Calculated properties

Crystal; Symmetry; Case; Method; Ionization potential [eV]
Li₂TaNbO₆; R3̄; (112̄0) facet, thickness t = 10.3 Å; PBE; 7.1
antifluorite Li₂S; -; (1 1 0) facet, thickness t = 6.1 Å; HSE06; 6.1
ordered InP₀.₅Sb₀.₅; -; (112̄0)-oriented film, film thickness ~9 Å, {110}-oriented with respect to the parent cubic axes; PBE; 4.9
BaCd2CTe; P3m1; (11-20) surface, 4.4 Å film; PBE; 3.4
LaYO3; C2/m; (001) surface, 22.9 Å film; LDA; 5.3
BaPbS2; R-3m; (11-20) surface, 6.5 Å film; PBEsol; 3.6
M-type LuTaO₄; C2/c; (0 1 0) facet, thickness t = 16.3 Å; HSE06@PBE; 8.5
TiSiO₄; Cmmm; (0 1 0) facet, thickness t = 9.4 Å; PBE; 7.4